We ran HSE06 on Fr2ZnCdAs2 (P-6m2) (+1.5% biaxial strain in the (0001) plane) and found that its volume per atom is 35.4 Å³/atom.
When C16H48Ge4Al2P2 (P-1) is calculated with r2SCAN+D3(BJ), the volume per atom is 9.9 Å³/atom.